Simulation summary

Compound & Space group & System & Functional & Remark & Result \\
\hline
vacant Ru site on the Al/Ru-terminated (110) facet of Ru$_{2}$Al$_{3}$ (structure type Os$_{2}$Al$_{3}$) & - & bulk-terminated surface & RPBE + transition-state theory with r2SCAN vibrations & the same calculation in r2SCAN missed its lab check on pure metals' adatoms; a lower path may exist; this ideal face wouldn't be stable in equilibrium; uses lower magnetic states in which it wasn't relaxed & log10 of the surface-defect hopping diffusivity in cm²/s at 300 °C, transverse to [$\bar{1}$10] -22.5; log10 of the surface diffusion coefficient for mass transport times layer thickness, δD_s in cm³/s, at 100 °C across [$\bar{1}$10] for the stoichiometric crystal -49.3; log10 of the surface diffusion coefficient for mass transport times layer thickness, δD_s in cm³/s, at 300 °C across [$\bar{1}$10] for the stoichiometric crystal -35.1; log10 of the surface diffusion coefficient for mass transport times layer thickness, δD_s in cm³/s, at 400 °C across [$\bar{1}$10] for the stoichiometric crystal -31.1 \\
CH2C adsorbed on Mo(111) & - & - & rev-vdW-DF2 & - & shortest C-Mo distance (adsorbate C, surface Mo) 2.12 Å; length of the C–C bond in the adsorbed state 1.43 Å; adsorbate C–H bond length 1.10 Å \\
CH$_{3}$OH* dissociation to CH$_{2}$OH* and H* on the PhEt-covered Ru(10$\bar{1}$5) surface (1.8 PhEt/nm²) & - & 1.69 nm² cell, PhEt: ethylbenzene & r2SCAN+rVV10//rev-vdW-DF2 & the same calculation in rev-vdW-DF2 missed its lab check on clean surfaces' barriers; any barrier to entering the layer is left out & E$_{TS}$ relative to the gas-phase reactant -0.31 eV \\
Cl–La pair (neutral atoms, isolated) & - & lowest-lying state found, central collision (b = 0), energy in the centre-of-mass frame & scalar-relativistic r2SCAN & not checked against measurements & closest-approach distance at 300 eV 0.849 Å; closest-approach distance at 1000 eV 0.589 Å; closest-approach distance at 3000 eV 0.4019 Å \\
AlMe3 adsorbed on β-Si3N4(0001) with 6.0 NH2 and 6.0 NH per nm² & - & coverage 0.67 per nm², intact & r2SCAN+rVV10 & - & slab deformation energy 0.38 eV; energy cost of distorting the adsorbate from its free geometry to its adsorbed geometry 0.42 eV; interaction energy between the distorted adsorbate and distorted surface -2.28 eV; change in nonlocal dispersion energy on adsorption -0.31 eV \\
wurtzite GaN with Zn on 4.17% of the cation sites and Ti on 4.17% of the cation sites & - & stress-free, one quasi-random Ga44Zn2Ti2N48 cell, single domain & PBEsol & not checked against measurements & e33 piezoelectric coefficient 0.78 C/m²; e31 piezoelectric coefficient -0.41 C/m²; e15 piezoelectric coefficient -0.27 C/m²; e$_{31}$,eff of a substrate-clamped thin film -0.62 C/m² \\
a 5-layer stack of WSe2 in AbA BcB CbC BaB AbA stacking & - & sites lettered from the bottom, anions in capitals & rev-vdW-DF2 with spin-orbit coupling & not checked against measurements & CB edge position (0.56 of the way from the zone centre to K) vs. top vacuum level -4.131 eV; fraction of the CBM state localized on layer 1 from the bottom 20 %; fraction of the CBM state localized on layer 2 from the bottom 31 %; fraction of the CBM state localized on layer 3 from the bottom 31 %; fraction of the CBM state localized on layer 4 from the bottom 15 %; fraction of the CBM state localized on layer 5 from the bottom 4 % \\
wurtzite-structure AlN containing 8.33 at.% calcium and 8.33 at.% titanium relative to total cations & - & 0 GPa, Al$_{40}$Ca$_{4}$Ti$_{4}$N$_{48}$ quasirandom supercell, single configuration & LDA & - & basal-plane static dielectric constant at fixed strain 9.40; ε$_{zz}$ (static, z ∥ c) at constant strain 11.88 \\
quartz (silica) & P3$_{2}$21 & silicon-site carbon neighboring a silicon vacancy defect, charge 0, atom: Si with 4 O at 1.59 to 1.70 Å, 1.6 Å from the defect & HSE06 ΔSCF on r2SCAN geometries & such values missed their lab check; the frozen core may make Si's shifts 10 to 20% too large & Si 2p XPS chemical shift relative to the defect-free host 0.51 eV \\
Ta(NtBu)(NEt2)3 adsorbed on hydroxylated monoclinic HfO2(-111), with 2.3 terminal OH and 2.3 bridging OH per nm² & - & intact molecule, surface coverage 0.57 nm^-2 & r2SCAN+rVV10 & not checked against measurements; at best metastable, as a reacted form is lower in r2SCAN+rVV10 & adsorption energy, negative when adsorption is favourable -1.57 eV \\
B$_{2}$H$_{6}$ on an initially clean (100) surface of MgO & - & coverage 0.71 per nm², reacted: 1 of its B on 2 Mg and 1 O, rearranged, and in the adsorbate 1 B-H bond opened & rev-vdW-DF2//r2SCAN+rVV10 & not checked against measurements; other products may be lower & E$_{ads}$ for reactive adsorption from the gas phase (negative if exothermic) -1.05 eV \\
vacant O site near the interface of the HfO$_{2}$/SiO$_{2}$ stack on the (001) face of Si & - & 1.6 Å into the amorphous HfO2 from interface 2, the first interface of SiO2 with HfO2, total charge +1, reaction: H in the O vacancy → the vacancy + H on a nearby anion & HSE06 & one path at one site in one model; not checked against measurements & activation energy of the forward reaction 2.86 eV; reverse barrier 0.71 eV; ΔE$_{rxn}$ 2.14 eV \\